Calculations on ZnBeTe$_2$ [#115] with HSE06 hybrid DFT yield a magnetic moment per atom of 0.00 μB/atom.
With PET-MAD, we obtain for the (001) surface of Sr32O31 [P2/m] a ΔE$_{ads}$ of undissociated CH$_4$ (relaxed and computed with an ML potential) of -0.10 eV.
Calculations on Ti6GaGe5Sb4Te2 [Pmm2] with r2SCAN meta-GGA yield a volume of 19.6 A^3/atom.
Calculations on the (100) surface of SrRhGe3 [I4mm] with RPBE yield an adsorption energy of atomic oxygen at the GGA-RPBE level of -0.72 eV, a CO adsorption energy (RPBE) of -1.36 eV and an O adsorption energy minus CO adsorption energy (RPBE) of 0.64 eV.
With r2SCAN meta-GGA, we obtain for a (20-23)-oriented surface of MnGe [#194] a γ$_{surf}$ of 1.32 J/m2.
With r2SCAN meta-GGA, we obtain for a (20-1)-oriented surface of BeAs$_2$O$_6$ [#5] an IP of 9.25 eV.
Calculations on Mg$_9$Ni$_6$Ga$_4$O$_{21}$ [#2] (ion: Cu, by: interstitial, directions: 1) with HSE06 (on a learned potential's structures, which DFT didn't relax again where its forces were small, with any size correction from that potential's own relaxations, and in HSE06's lattice) yield a lowest barrier to long-range interstitial Cu migration with the HSE06 hybrid functional of 5.03 eV.
With HSEsol, we obtain for Ag$_2$GaAlSe$_4$ [#82] a calculated lowest direct bandgap of 1.79 eV, a density of 5.42 g/cm³ and a formation energy with respect to competing phases of 1 meV atom⁻¹.
With r2SCAN meta-GGA, we obtain for ScAlW3O12 [P213] a shear modulus of 36 GPa and a modulus of elasticity in tension of 89 GPa.
With HSE06 hybrid DFT, we obtain for Li$_5$AlF$_8$ [#26] a calculated lowest direct bandgap of 10.17 eV.
With r²SCAN+rVV10, we obtain for Ta$_4$CoSe$_2$ [#139] a max. atomic moment of 1.81 μB, a saturation magnetisation μ_0M_s of 0.22 T, an absolute value of the spin polarization at E$_F$ of 1 % and an energetic preference for ferromagnetism over the lowest-lying alternative ordering of 7.8 meV per magnetic atom.
With r2SCAN meta-GGA, we obtain for Na$_3$LiP$_4$O$_{12}$ [#5] a calculated band gap of 6.22 eV.
With r²SCAN+rVV10, we obtain for Ti$_2$MoTe$_2$S$_4$ [#166] a density of 4.98 g/cm³, a formation energy with respect to competing phases of 36 meV atom⁻¹, a cohesive energy of 4.79 eV atom⁻¹ and a DOS at E$_F$ of 0.20 per eV per atom.
With r²SCAN+rVV10, we obtain for Mg$_2$Zr$_3$Sb$_3$ [#193] a density of 6.52 g/cm³, a formation energy with respect to competing phases of 233 meV atom⁻¹, a cohesive energy of 4.21 eV atom⁻¹ and a DOS at E$_F$ of 0.71 per eV per atom.
Calculations on hydrogen in an interstitial position in orthorhombic NaTaO$_3$ [#62] with the study of a defect (r²SCAN, against HSE06's band edges) yield a defect formation enthalpy at mid-gap E$_F$ under the growth conditions most favourable to the defect of 0.00 eV.
Calculations on a (011)-oriented surface of BaCaGa$_4$O$_8$ [#44] with r2SCAN meta-GGA yield a γ$_{surf}$ of 1.23 J/m2.
With r2SCAN meta-GGA, we obtain for TaFeAl [#63] a volume of 14.3 A^3/atom.
With r2SCAN meta-GGA, we obtain for Ba$_{13}$Ta$_{16}$O$_{48}$ [#225] a volume of 13.9 A^3/atom.
Calculations on L12 Pt3Pb [Pm-3m] with r2SCAN meta-GGA yield a density of 19.19 g/cm³, a formation energy with respect to competing phases of 36 meV atom⁻¹, a cohesive energy of 5.08 eV atom⁻¹ and a DOS at E$_F$ of 0.29 per eV per atom.
With r2SCAN meta-GGA, we obtain for Ba$_2$Sc$_5$Pt$_4$Sb$_5$S$_2$ [#119] a ΔE$_f$ of -1.48 eV atom⁻¹.
With r2SCAN meta-GGA, we obtain for ScHf$_4$TaSi$_4$ [#128] a calculated band gap of 0.00 eV.
With r2SCAN meta-GGA, we obtain for a (301)-oriented surface of Ti$_3$O [#51] a γ$_{surf}$ of 2.28 J/m2.
Calculations on Ba$_3$SiTeSe$_4$ [#130] with r2SCAN meta-GGA yield a ΔE$_f$ of -1.76 eV atom⁻¹.
Calculations on CaMg$_3$O$_4$ [#65] with r²SCAN (on a learned potential's structures, which DFT didn't relax again where its forces were small, with any size correction from that potential's own relaxations) yield a migration energy E$_m$ of Cu_i along the easiest route of 1.13 eV.
With HSE06 hybrid DFT, we obtain for Ca9Bi2Te6 [Cmc21] a calculated band gap of 1.14 eV.
Calculations on CsHf$_{11}$Bi$_3$ [#164] with r²SCAN+rVV10 yield a formation energy with respect to competing phases of 109 meV atom⁻¹, a cohesive energy of 5.53 eV atom⁻¹ and a DOS at E$_F$ of 0.71 per eV per atom.
With learned potential, on a structure that it relaxed and DFT didn't, we obtain for the (0001) surface of Zr9Pd8N6 [R32] (slab: large) a MLIP adsorption energy of H (MLIP-relaxed structure, no DFT relaxation) of -0.17 eV, a ML-potential ΔE$_{ads}$(OH) on the ML-relaxed, not DFT-relaxed, structure of 0.85 eV and a MLIP adsorption energy of H relative to that of OH (MLIP-relaxed structure, no DFT relaxation) of -1.02 eV.
Calculations on BaLu2Sn2Se [Pmmn] with r²SCAN+rVV10 yield a shear modulus of 28 GPa and a modulus of elasticity in tension of 73 GPa.
With r2SCAN meta-GGA, we obtain for Ge a density of 5.28 g/cm³, a formation energy with respect to competing phases of 1 meV atom⁻¹ and a cohesive energy of 3.88 eV atom⁻¹. When Ge (Fd-3m) is measured, the density is 5.4 g/cm³ (single crystal, 298 K) and the cohesive energy is 376.6 kJ/mol (enthalpy of atomisation).
Calculations on ordered Hf$_{0.5}$Zr$_{0.5}$O$_2$ [#4] with r2SCAN meta-GGA yield a calculated band gap of 4.56 eV.
Calculations on Sc$_{11}$ThN$_{12}$ [#123] with r2SCAN meta-GGA yield a surface energy of the most stable facet and termination of 0.52 J/m2.
Calculations on AgCuSb$_2$Se$_4$ [#11] with r²SCAN+D4 yield a shear modulus of 16 GPa and a modulus of elasticity in tension of 42 GPa.